[HISS] interstitial H near the interface of amorphous SiO2 on amorphous InGaZnO4 (model 2), 0.9 Å into the amorphous SiO2 from interface 2, bonded to 1 O at charge +1, bonded to 1 Zn at charge -1 (remark: one site in one model; shallow levels aren't counted; its depth differs with its charge): stable charge across the gap of amorphous InGaZnO4 = 1 e
[HISS] V_O with 2 added F near the a-Al₂O₃/a-InGaZnO₄ interface, d_int = 6.4 Å (in a-InGaZnO₄, from interface #1) (remark: one site in one model; shallow levels aren't counted): stable charge across the gap of amorphous InGaZnO4 = 0.00 e